formula & case & method & remark & bulk energy difference ΔE, parent phase minus monoclinic (P21/c) phase [meV per cation] \\
\hline
unsupported (100) thin film of polar orthorhombic HfO$_{2}$ (space group Pmn21) with a thickness of 7 metal-atom layers & clean slab, indexed to a 3.4 × 5.1 × 3.8 Å bulk cell & one-shot HSE06 on r2SCAN+rVV10 orbitals and geometries & not checked against measurements & 136.2 \\
unsupported 8-cation-layer (001) slab cleaved from ferroelectric o-Hf$_{0.5}$Zr$_{0.5}$O$_{2}$ (Pca21) & c-axis bulk polarization, alternating hafnium and zirconium planes, uncovered surfaces, face polarity assigned as cut & r2SCAN on r2SCAN+rVV10 geometries & not checked against measurements & 55.3 \\
free-standing (112) slab of tetragonal (P42/nmc) ZrO$_{2}$ with 8 cation layers & top and bottom surfaces each with 1 HCl added per 37 Å², Miller indices of the 3.6 × 3.6 × 5.2 Å cell & r2SCAN+rVV10 & not checked against measurements & 60.9 \\